First-principles data

formula  space group  system  theory  remark  result
Hf-substituted perovskite BaTiO₃ (5 Hf on Ti sites per 8 formula units)  -  one quasi-random cell, stress-free, space group Amm2  r²SCAN+rVV10  not checked against measurements  effective coordination number of Ti 5; largest displacement of Ti from its ideal site 0.19 Å; mean bond length of Hf 2.075 Å; shortest bond of Hf 2.030 Å; effective coordination number of Hf 6; largest displacement of Hf from its ideal site 0.04 Å
In-Ga-Zn oxide (amorphous, 10:1:1 metal atomic ratio)  -  Ga atom (bonded to 5 O; to 4 O without the defect; 3.88 Å from the defect) at interstitial H (charge -1; as a hydroxyl; nearest metals In at 2.4 Å, In at 2.5 Å, In at 2.5 Å, In at 2.6 Å and In at 3.1 Å)  r2SCAN  such values missed their lab check; a learned potential made the glass; it may ionize in a larger cell; metals trap two of the electrons, and in HSE06 such forms are almost never as stable as charge +1; includes a lasting rearrangement of the glass  quadrupole coupling C_Q of ⁷¹Ga 19.3 MHz; field-gradient asymmetry η 0.54
protonolysis reaction CuCl(g) + HI(g) → CuI(g) + HCl(g)  -  -  CCSD(T)//ωB97X-D3(BJ)  the same calculation in ωB97M-V missed its lab check on transition metals' reaction enthalpies  reaction enthalpy at 298 K -42.4 kJ/mol
gaseous pyrazine  -  -  ωB97M-V//ωB97X-D3(BJ)  -  vertical ionization energy 9.86 eV; adiabatic ionization energy 9.35 eV
Cu  Fm3̄m, #225  brittle cleavage along a (111) sheet of Au solutes occupying Cu lattice sites, 4.52 Au per nm² or 1 per 4 primitive cells of the plane, neutral cell, cut between atomic planes 2.06 Å apart  r²SCAN+rVV10 on r²SCAN geometries  not checked against measurements  relaxed work of separation (both faces together) 3.30 J/m²
Si–O bond-breaking step in the wet etching of SiO₂ (modeled by the SiF₃-OSiH₃ cluster) by aqueous HF with H₃PO₄  -  3 further explicit waters, etchant at 1 mol/L, its parts already together, associative path  ωB97M-V/SMD//B3LYP-D4  this method missed its lab check; the change with temperature is unreliable  Gibbs energy barrier at 80 °C (largest rise from the reactants or any minimum reached first) 47.5 kJ/mol; log10 of the Eyring rate per bond in s⁻¹ (80 °C, 1 mol/L of preassociated etchant) 5.8; Gibbs energy barrier at 160 °C (largest rise from the reactants or any minimum reached first) 62.3 kJ/mol; log10 of the Eyring rate per bond in s⁻¹ (160 °C, 1 mol/L of preassociated etchant) 5.4
gas-phase dissociative ionization e⁻ + AlCl(NEtMe) → Al(NEtMe) + Cl⁺ + 2 e⁻  -  -  PBE0-D3(BJ)//ωB97X-D3(BJ)  not checked against measurements  thermochemical threshold energy at 0 K 16.40 eV
host-network oxygen near the interface of a-In₂O₃ covered by a-HfO₂  -  0.7 Å into the amorphous HfO2 from interface 2, total charge +1, reaction: O-H → H on another O, sought towards the channel's middle  HSE06 + transition-state theory with a kT/h prefactor  one path at one site in one model; not checked against measurements  log10 of the zero-point-corrected forward rate per second (at 125 °C) 3.9; log10 of the zero-point-corrected forward rate per second (at 400 °C) 7.8; log10 of the zero-point-corrected reverse rate per second (at 125 °C) 1.1; log10 of the zero-point-corrected reverse rate per second (at 400 °C) 6.1